{"compound": "V_Ca at the Ca/Si-terminated R-3m CaSi2(11-20) surface", "system": "outermost atoms shifted to the lowest-energy configuration found without enlarging the as-cut cell", "method": "RPBE", "remark": "not checked against measurements; its lowest form is 2 × Si vacancy plus Si on Ca's site plus Si adatom; may not be converged with the cell's size; may depend on the cell's size; uses lower magnetic states in which it wasn't relaxed; this form of the face wouldn't be stable in equilibrium", "effective formation energy at 300 °C relative to the stoichiometric bulk crystal [eV]": 0.55}
{"compound": "Pd2Si", "space_group": "P-62m", "system": "Si vacancy", "method": "r2SCAN", "remark": "this method missed its lab check on diffusion in compounds; the crystal distorts easily, so it may depend on the cell", "effective defect formation energy in the stoichiometric compound at 300 °C [eV]": 1.45}
{"compound": "cubic AlPt", "space_group": "P213", "system": "Al vacancy (VAl)", "method": "PBEsol", "remark": "the same calculation in r2SCAN missed its lab check on diffusion in compounds", "effective defect formation energy in the stoichiometric compound at 300 °C [eV]": 1.83}
{"compound": "Al3Sc", "space_group": "Pm-3m", "system": "Sc vacancy", "method": "PBEsol", "remark": "the same calculation in r2SCAN missed its lab check on diffusion in compounds", "effective defect formation energy in the stoichiometric compound at 300 °C [eV]": 1.30}
{"compound": "Si_ad on Si-terminated RhSi(011) (MnP type)", "system": "non-reconstructed surface, lowest-γ termination", "method": "PBEsol", "remark": "not checked against measurements", "effective formation energy at 300 °C relative to the stoichiometric bulk crystal [eV]": 0.53}
{"compound": "Zr3Al(111) surface Al vacancy (L12, Al/Zr-terminated)", "system": "non-reconstructed surface", "method": "PBEsol", "remark": "not checked against measurements", "effective formation energy at 300 °C relative to the stoichiometric bulk crystal [eV]": 0.82}
{"compound": "aluminum adatom on a (103)-oriented, Al/Ru-terminated surface of Os2Al3-structure Ru2Al3", "system": "non-reconstructed surface, lowest-γ termination", "method": "RPBE", "remark": "not checked against measurements; uses lower magnetic states in which it wasn't relaxed", "effective formation energy at 300 °C relative to the stoichiometric bulk crystal [eV]": 0.35}
{"compound": "atomic Ti adsorbed on the Si/Ti-terminated (10-11) facet of Ti5Si3 (structure type Mn5Si3)", "system": "non-reconstructed surface, lowest-γ termination", "method": "RPBE", "remark": "not checked against measurements; uses lower magnetic states in which it wasn't relaxed", "effective formation energy at 300 °C relative to the stoichiometric bulk crystal [eV]": 0.28}
{"compound": "ruthenium adatom on a (211)-oriented, Ru/Si-terminated surface of CsCl-structure RuSi", "system": "non-reconstructed surface", "method": "PBEsol", "remark": "not checked against measurements; its lowest form is Ru on Si's site plus Si adatom; uses lower magnetic states in which it wasn't relaxed; this ideal face wouldn't be stable in equilibrium", "effective formation energy at 300 °C relative to the stoichiometric bulk crystal [eV]": 1.95}
{"compound": "tetragonal SiZr2", "space_group": "I4/mcm", "system": "Si vacancy (VSi)", "method": "r2SCAN", "remark": "this method missed its lab check on diffusion in compounds", "effective defect formation energy in the stoichiometric compound at 300 °C [eV]": 2.51}
{"compound": "orthorhombic Si2Ti", "space_group": "Fddd", "system": "Si vacancy (VSi), lattice parameters ordered a < b < c", "method": "RPBE", "remark": "the same calculation in r2SCAN missed its lab check on diffusion in compounds", "effective defect formation energy in the stoichiometric compound at 300 °C [eV]": 2.33}
{"compound": "HfSi", "space_group": "Pnma", "system": "Hf on Si's site paired with one Si vacancy", "method": "RPBE", "remark": "the same calculation in r2SCAN missed its lab check on diffusion in compounds", "effective defect formation energy in the stoichiometric compound at 300 °C [eV]": 5.64}
{"compound": "Y adatom on Al/Y-terminated C15 Al2Y(111)", "system": "non-reconstructed surface, lowest-γ termination", "method": "RPBE", "remark": "not checked against measurements; uses lower magnetic states in which it wasn't relaxed; this ideal face wouldn't be stable in equilibrium", "effective formation energy at 300 °C relative to the stoichiometric bulk crystal [eV]": 1.56}
{"compound": "the Al adatom on Al-terminated CsCl-type NiAl(100)", "system": "ideal cut, lowest-energy termination", "method": "PBEsol", "remark": "not checked against measurements; this ideal face wouldn't be stable in equilibrium", "effective formation energy at 300 °C relative to the stoichiometric bulk crystal [eV]": 0.51}
{"compound": "the Rh vacancy on Al/Rh-terminated CsCl-type RhAl(110)", "system": "ideal cut", "method": "r2SCAN", "remark": "not checked against measurements", "effective formation energy at 300 °C relative to the stoichiometric bulk crystal [eV]": 0.98}
{"compound": "Al vacancy on Al/Ni-terminated D513 Ni2Al3(01-11)", "system": "non-reconstructed surface, lowest-γ termination", "method": "PBEsol", "remark": "not checked against measurements; its lowest form is Ni vacancy plus Ni on Al's site; a lower form of the defect may exist; this ideal face wouldn't be stable in equilibrium", "effective formation energy at 300 °C relative to the stoichiometric bulk crystal [eV]": 1.42}
{"compound": "Si vacancy on the Si-terminated (011) surface of MnP-type IrSi", "system": "non-reconstructed surface, lowest-γ termination", "method": "RPBE", "remark": "not checked against measurements; the perfect crystal would probably distort at 0 K; the crystal distorts easily, so it may depend on the cell; may not be converged with the cell's size", "effective formation energy at 300 °C relative to the stoichiometric bulk crystal [eV]": 0.97}
{"compound": "cubic CoSi", "space_group": "P213", "system": "interstitial Co (Co_i)", "method": "RPBE", "remark": "not checked against measurements", "effective defect formation energy in the stoichiometric compound at 300 °C [eV]": 4.06}
{"compound": "the Si adatom on Si-terminated W5Si3-type W5Si3(100)", "system": "ideal cut, lowest-energy termination", "method": "RPBE", "remark": "not checked against measurements; may include the magnetism of the slab's underside; uses lower magnetic states in which it wasn't relaxed", "effective formation energy at 300 °C relative to the stoichiometric bulk crystal [eV]": 0.61}
{"compound": "Al adatom on the Al-terminated D0_22 Al3Nb(001) surface", "system": "non-reconstructed surface, lowest-γ termination", "method": "PBEsol", "remark": "not checked against measurements; this ideal face wouldn't be stable in equilibrium", "effective formation energy at 300 °C relative to the stoichiometric bulk crystal [eV]": 0.12}
{"compound": "copper vacancy on the (20-1)-oriented surface of C2/m-structured CuAl with both Al and Cu in the terminating layer", "system": "ideal cut, cell with β = 125°", "method": "RPBE", "remark": "not checked against measurements; a lower form of the defect may exist; another, rearranged cut of this plane is lower; this ideal face wouldn't be stable in equilibrium", "effective formation energy at 300 °C relative to the stoichiometric bulk crystal [eV]": 0.25}
{"compound": "orthorhombic AlZr", "space_group": "Cmcm", "system": "Zr vacancy (VZr)", "method": "r2SCAN", "remark": "this method missed its lab check on diffusion in compounds; its lowest form is Al vacancy plus Al on Zr's site; uses lower magnetic states in which it wasn't relaxed", "effective defect formation energy in the stoichiometric compound at 300 °C [eV]": 2.95}
{"compound": "surface vacancy V_Zr on L1_2-structured Al3Zr(100) with both Al and Zr in the top layer", "system": "non-reconstructed surface, lowest-γ termination", "method": "PBEsol", "remark": "not checked against measurements", "effective formation energy at 300 °C relative to the stoichiometric bulk crystal [eV]": 0.66}
{"compound": "cubic AlIr", "space_group": "Pm-3m", "system": "interstitial Al (Al_i)", "method": "PBEsol", "remark": "not checked against measurements; pairs of vacancies form at almost no cost in this crystal", "effective defect formation energy in the stoichiometric compound at 300 °C [eV]": 8.61}